Simulation summary

the first transition state in the aqueous cleavage of the Zn-O bond of Zn(OH)(H2O)2-OZn(OH)(H2O)2 (a cluster model of an oxide of In, Ga, Zn or Sn, such as IGZO or ITO) by H3PO4, 3 further explicit waters, etchant at 1 mol/L, a path on which the metal first binds the new group; at this point: Zn-O forms
functional: ωB97M-V/SMD//B3LYP-D4
bond order (Wiberg) of the nascent Zn–O bond: 0.04

cubic boron nitride, B_{N} defect, charge +1, spin 1/2, about Cs symmetry, nucleus: B with 3 N at 1.52 to 1.58 Å and 1 B at 1.61 Å, 1.61 Å from the atom with the most spin, mean of 2 alike
functional: DD-PBE0 on HSE06 geometries
remark: the ground state is unsure
¹¹B isotropic HFCC: 9.29 MHz
b(¹¹B) (A∥ = a + 2b): 6.12 MHz
nuclear quadrupole coupling constant of ¹¹B: -1.47 MHz
net unpaired spin inside the atomic Voronoi polyhedron: 0.044 electrons

baddeleyite (zirconium oxide), Cl_{O} defect, O site in a shell of 3 Zr, mean radius 2.09 Å, charge states 0 and -1 with net moments of 1 μB and 0 μB respectively
functional: DFT-HSE06
remark: such values missed their lab check
structural relaxation energy of the q = 0 state from the atomic positions of the q = -1 state: 0.62 eV
HR factor, q = 0, starting at the q = -1 geometry: 12
effective vibrational energy ħΩ of the charge 0 state along the 0/-1 configuration coordinate: 39 meV
structural relaxation energy of the q = -1 state from the atomic positions of the q = 0 state: 0.47 eV
HR factor, q = -1, starting at the q = 0 geometry: 8.8
effective vibrational energy ħΩ of the charge -1 state along the 0/-1 configuration coordinate: 35 meV

argutite (germanium oxide), Ga_{Ge}-As_{Ge} pair, global-minimum configuration found for each charge state
functional: DFT-HSE06
remark: not checked against measurements
relaxation volume in charge state 0: 1.5 Å^3
rate of change of formation energy with (001) in-plane biaxial tensile strain at charge 0: -28 meV/%
dE_f/dε (uniaxial stress ∥ [100], tensile ε > 0, q = 0): -8 meV/%

gas-phase dissociative ionization e⁻ + Mg(OH)(hfac) → Mg(hfac)⁺ + OH + 2 e⁻, hfac: hexafluoroacetylacetonato
functional: r²SCAN-D4//ωB97X-D3(BJ)
remark: not checked against measurements
thermochemical onset at 0 K: 11.45 eV

interstitial Mg in a-C:H (36 at.% H), charge state +2, EF at midgap, averaged over the lowest-energy site of each cell
functional: DFT-r2SCAN
remark: not checked against measurements; the glass is a bond-switching model; charge or spin leaves the guest in some cells
solution energy relative to bulk Mg: 3.25 eV
solution energy with a gas-phase Mg atom as reference: 1.54 eV

reaction Rh(CH3)(PF3)2* + H* → Rh(PF3)2* + CH4* on the Rh(100) surface
functional: harmonic transition-state theory on optB88-vdW//rev-vdW-DF2
remark: the same calculation in rev-vdW-DF2 missed its lab check on barriers; a ligand is bound by another atom than usual; the barrier may be far too high, as the path may not begin at the reactant's lowest pose
log10 kb (s⁻¹ per site, unit coverages) at 300 °C: 5.3

SiO2 on the polar faces of GaN, Ga atom (bonded to 2 N at 2.14 to 2.17 Å with an angle of 96°; 2.3 Å from the defect's centre; 0.2 Å into the GaN from the interface at the Ga face (0001) of GaN) at an N vacancy (charge -1; 1.3 Å into the GaN from the interface at the Ga face (0001) of GaN) in a stack
functional: r²SCAN ΔSCF on HSE06 geometries
remark: atoms' shifts narrowly missed their lab check; one small model of the interface; atoms move off their sites
ΔEB(Ga 2p) relative to the same atom in the defect-free system: -1.93 eV

hydroxylated α-cristobalite SiO2(101) (single silanols, 4.9 OH/nm²), C atom (in C5H12CuNO; bonded to 3 H and N; 2.8 Å above the adsorbate-free surface's top heavy atom) of the adsorbed product of the step O-H* + Cu(dmap)2 → O-Cu(dmap)* + Hdmap (dmap = 1-dimethylamino-2-propoxo), adsorption density 0.61 nm⁻²
functional: r²SCAN ΔSCF on r²SCAN+rVV10 geometries
remark: not checked against measurements; the product may have lower forms
ΔEB(C 1s) relative to C bound to 4 H in CH4(g): 1.44 eV
C 1s XPS shift due to initial-state effects, relative to C with 4 bonded H neighbors in CH4 vapor: 2.80 eV
final-state term of ΔBE(C 1s) vs. gas-phase CH4 (reference C bonded to 4 H): -1.36 eV

bare (111) facet of bixbyite-structured Y2O3, reaction YCl3* + PMe3(g) → YCl3(PMe3)* at a top Y atom (originally bonded to 5 O), periodic surface cell, 1.94 nm² in area
functional: RPBE//r²SCAN+rVV10
remark: not checked against measurements; a state may be metastable
ligand-uptake reaction energy: 0.12 eV

uncoated rutile-phase SnO2(110), ordered monolayer of the carboxylic acid C5H10O2 (R-COOH → RCOO* + H*, R = butyl, H* on a surface anion), 4.66 molecules/nm², 2 per cell
functional: rev-vdW-DF2
remark: this kind of calculation missed its lab check; sensitive to the slab's thickness; not every molecule is bonded to the surface; protons moved, so the layer isn't quite the equation's product
film thickness from the topmost atom of the uncoated substrate to the topmost atom of the monolayer, ignoring hydrogen: 6.0 Å

clean Al(111), ordered monolayer of the sulfonic acid C6H6O3S (R-SO3H → RSO3* + ½ H2, R = phenyl)
functional: BEEF-vdW on rev-vdW-DF2 geometries
remark: not checked against measurements; a thicker slab binds a little more weakly; a small difference, which magnifies errors
reaction energy per additional molecule as coverage goes from 3.63 to 4.15 nm⁻² (negative if favourable): -1.5 eV
reaction energy per additional molecule as coverage goes from 4.15 to 4.84 nm⁻² (negative if favourable): -1.1 eV

oxygen vacancy in amorphous In–Hf–Zn–O (In:Hf:Zn = 3:1:2), site mean
functional: HISS
remark: a learned potential made the glass; not checked against measurements; in r2SCAN it would probably ionise first at most sites; a larger cell would probably lower r2SCAN's barrier at most sites
minimum one-hop energy barrier for vacancy migration, charge 0: 1.50 eV

the transition state of the gas-phase protolysis ScCp3 + CH3OH → Sc(CH3O)Cp2 + CpH, singlet path
functional: ωB97X-D3(BJ)
unsigned imaginary frequency νi: 1187 1/cm
total Hirshfeld charge of the reactant 1 fragment: 0.06 e

diamond (carbon), Se_{C} defect, charge +1, spin 1/2, about Cs symmetry, nucleus: Se with 4 C at 1.79 to 1.84 Å, part of the defect and with the most spin
functional: PBEsol on HSE06 geometries
net unpaired spin inside the atomic Voronoi polyhedron: 0.231 electrons

indium monophosphide (F-43m, no. 216), Cu_i at the P-terminated core of the Lomer dislocation, Burgers vector 1/2⟨110⟩, line along ⟨110⟩, glide plane (001), core structure: 5/7 ring, one defect per 16.7 Å of line
functional: HSE06 on r²SCAN geometries
remark: not checked against measurements; the crystal between the cell's cores is strongly sheared
most stable charge state at the dislocation core with the Fermi level at mid-gap: 1 e
equilibrium charge state q in the bulk for EF = E_VBM + Eg/2: 1 e

rock salt GaN with Be on 4.17% of the cation sites and Ge on 4.17% of the cation sites, stress-free, one quasi-random Ga44Be2Ge2N48 cell
functional: DFT-r2SCAN
remark: not checked against measurements
lattice constant a: 4.216 Å

non-crystalline In-Ga oxide of metal composition In:Ga = 2:1, O atom (bonded to 2 In and 1 Ga; 3.78 Å from the defect) at an O vacancy (charge 0; the missing O was bonded to 3 In; nearest metals In at 1.7 Å, In at 2.0 Å, In at 2.2 Å, In at 3.2 Å and In at 3.3 Å)
functional: HSE06 on r²SCAN geometries
remark: such values missed their lab check; a learned potential made the glass
NQCC C_Q for ¹⁷O: 5.28 MHz

clean Ta(110), C atom (in C5MoO5; bonded to O and Mo, and to 3 Ta of the surface; one of 3 alike) of the adsorbed product of the step Mo(CO)6 → Mo(CO)5* + CO*, adsorption density 0.81 nm⁻²
functional: r²SCAN+rVV10
remark: the product may have lower forms
C-O bond distance: 1.40 Å
C-Mo bond distance: 2.29 Å
d_min(C_ads–Ta_surf): 2.09 Å
maximum bond length r_max(C–Ta_surf): 2.34 Å
z coordinate relative to the highest non-hydrogen atom of the slab without adsorbate: 1.4 Å

reactant complex of the gas-phase reaction Hf(MeCp)2(CH3)2 + Si(OH)2(OSiH3)2 → Hf(OSi(OH)(OSiH3)2)(MeCp)2(CH3) + CH4, singlet; second reactant: a molecular model of a geminal silanol; surface modeled: silica
functional: PW6B95-D3(BJ)//ωB97X-D3(BJ)
remark: not checked against measurements
enthalpy minus the summed enthalpies of the isolated reactants, all at 298 K: -34.6 kJ mol⁻¹

hafnium zirconate (P21, no. 4), Re_{Zr} defect, ordered alloy
functional: DFT-HSE06
PL band width W(300 K) for hole capture by the 0 state: 0.74 eV

4H-carborundum, Mg_{Si}-B_{Si} pair, on two quasi-cubic Si lattice sites, total spin moment 2 μB in the -1 charge state and 1 μB in the -2 charge state
functional: DFT-r2SCAN
remark: the spin is unsure; such values missed their lab check
structural relaxation energy of the q = -1 state from the atomic positions of the q = -2 state: 0.20 eV
HR factor, q = -1, starting at the q = -2 geometry: 2.8
effective vibrational energy ħΩ of the charge -1 state along the -1/-2 configuration coordinate: 55 meV
structural relaxation energy of the q = -2 state from the atomic positions of the q = -1 state: 0.28 eV
HR factor, q = -2, starting at the q = -1 geometry: 3.6
effective vibrational energy ħΩ of the charge -2 state along the -1/-2 configuration coordinate: 65 meV

diffusive transport of boron along the Σ3[1-10](112) symmetric tilt GB in iridium (fcc)
functional: DFT-PBEsol
remark: the same calculation in r2SCAN missed its lab check
E_seg relative to the most stable bulk Ir site (negative = bound): -1.73 eV

Σ11 (332)[1-10] symmetric tilt grain boundary in bcc Mo, 0 K tensile test normal to the GB at fixed cross section, bicrystal model with 38 sites, 4.5 Å smallest width and 13 Å GB spacing, plane waves up to 450 eV, elongation relative to the clean bicrystal, tension positive
functional: RPBE
normal stress at 14.25% elongation: 24.8 GPa